Computed values

zinc blende AlN with Be on 8.33% of the cation sites and Sn on 8.33% of the cation sites (stress-free, one quasi-random Al40Be4Sn4N48 cell) was studied in PBEsol (remark: not checked against measurements), where its energy relative to the wurtzite phase equals 19.4 meV per formula unit.

Within PBEsol, rock salt Zn0.67Mg0.33O with Se on 2.08% of the anion sites (stress-free, one quasi-random Zn32Mg16O47Se cell) (remark: the same calculation in r2SCAN+rVV10 missed its lab check) is found to have an energy relative to the wurtzite phase of 104.1 meV per formula unit.

Within r2SCAN+rVV10, cubic zinc-blende ZnO with 4.17% of the cations substituted by Na and 4.17% by In (stress-free, one quasi-random Zn44Na2In2O48 cell) (remark: not checked against measurements) is found to have an energy relative to the wurtzite phase of 30.2 meV per formula unit.

rock salt AlN with Li on 16.7% of the cation sites and P on 16.7% of the cation sites (stress-free, one quasi-random Al32Li8P8N48 cell) was studied in r2SCAN+rVV10 (remark: this method missed its lab check), where its energy relative to the wurtzite phase equals 184.7 meV per formula unit.

Within HSE06 on r2SCAN+rVV10 geometries, beryllium and zirconium co-doped AlN, hexagonal BN-like polymorph with planarity enforced, 4.17% and 4.17% of cation sites respectively (stress-free, one quasi-random Al44Be2Zr2N48 cell) (remark: not checked against measurements) is found to have an energy relative to the wurtzite phase of 198.1 meV per formula unit.

Within PBEsol, Al0.75Sc0.25N in the NaCl (B1) structure containing 2.08% magnesium and 2.08% zirconium on the metal sites (stress-free, one quasi-random Al34Sc12ZrMgN48 cell) (remark: the same calculation in r2SCAN+rVV10 missed its lab check) is found to have an energy relative to the wurtzite phase of 67.6 meV per formula unit.

Within HSE06 on r2SCAN+rVV10 geometries, AlN in the NaCl (B1) structure containing 16.7% beryllium and 16.7% titanium on the metal sites (stress-free, one quasi-random Al32Be8Ti8N48 cell) (remark: the same calculation in r2SCAN+rVV10 missed its lab check) is found to have an energy relative to the wurtzite phase of 221.2 meV per formula unit.

Within LDA, lithium and indium co-doped ZnO, hexagonal BN-like polymorph with planarity enforced, 16.7% and 16.7% of cation sites respectively (stress-free, one quasi-random Zn32Li8In8O48 cell) (remark: not checked against measurements) is found to have an energy relative to the wurtzite phase of 54.9 meV per formula unit.

Within r2SCAN+rVV10, Al0.75Sc0.25N in the NaCl (B1) structure containing 8.33% magnesium and 8.33% silicon on the metal sites (stress-free, one quasi-random Al28Sc12Si4Mg4N48 cell) (remark: this method missed its lab check) is found to have an energy relative to the wurtzite phase of 195.3 meV per formula unit.

ZB ZnS containing 4.17% cadmium (cation basis) (stress-free, one quasi-random Zn46Cd2S48 cell) was studied in r2SCAN (remark: not checked against measurements), where its energy relative to the wurtzite phase equals -5.0 meV per formula unit.

ZB BeO containing 16.7% magnesium (cation basis) (stress-free, one quasi-random Be40Mg8O48 cell) was studied in PBEsol (remark: not checked against measurements), where its energy relative to the wurtzite phase equals 30.6 meV per formula unit.

Within LDA, rock salt ZnO with Li on 4.17% of the cation sites and Al on 4.17% of the cation sites (stress-free, one quasi-random Zn44Li2Al2O48 cell) (remark: the same calculation in r2SCAN+rVV10 missed its lab check) is found to have an energy relative to the wurtzite phase of 183.3 meV per formula unit.

zinc blende Zn0.67Mg0.33O with S on 8.33% of the anion sites (stress-free, one quasi-random Zn32Mg16O44S4 cell) was studied in LDA (remark: not checked against measurements), where its energy relative to the wurtzite phase equals 21.8 meV per formula unit.

Within r2SCAN, anion-site P-doped (2.08%) layered hexagonal Al0.67Sc0.33N, constrained flat (stress-free, one quasi-random Al32Sc16PN47 cell) (remark: not checked against measurements) is found to have an energy relative to the wurtzite phase of 125.8 meV per formula unit.

Within HSE06 on r2SCAN+rVV10 geometries, Al0.67Sc0.33N in the NaCl (B1) structure containing 2.08% zinc and 2.08% titanium on the metal sites (stress-free, one quasi-random Al30Sc16TiZnN48 cell) (remark: the same calculation in r2SCAN+rVV10 missed its lab check) is found to have an energy relative to the wurtzite phase of 109.0 meV per formula unit.

zinc blende Al0.75Sc0.25N with Mg on 8.33% of the cation sites and Ti on 8.33% of the cation sites (stress-free, one quasi-random Al28Sc12Ti4Mg4N48 cell) was studied in LDA (remark: not checked against measurements), where its energy relative to the wurtzite phase equals 112.2 meV per formula unit.

Within r2SCAN+rVV10, zinc blende ZnO with Y on 12.5% of the cation sites and compensating vacancies on 6.25% of the cation sites (stress-free, one quasi-random Zn39Y6O48 cell) (remark: not checked against measurements) is found to have an energy relative to the wurtzite phase of 11.0 meV per formula unit.